First-principles data

Compound, Case, Theory, Remark, Oxygen-17 quadrupolar coupling C_Q [MHz]
amorphous InGaZnO4 of low density (5.53 g/cm³), "O atom (bonded to 1 In, 1 Ga and 2 Zn; to 1 In, 1 Ga and 1 Zn without the defect; 3.94 Å from the defect) at interstitial H (charge +1; as a hydroxyl; nearest metals Zn at 2.5 Å, In at 2.6 Å, Zn at 2.6 Å, Ga at 2.7 Å and Zn at 2.9 Å)", LAK on r²SCAN geometries, such values missed their lab check; a learned potential made the glass; the structure isn't a minimum in HSE06; includes a lasting rearrangement of the glass, 3.94